Simulation summary

2H-CuAlO2 (P63/mmc), Pd_Cu defect, 1 in 8 / HLE17 / calculated largest energy gap near the Fermi level: 1.390 eV / calculated occupied-unoccupied gap: 0.288 eV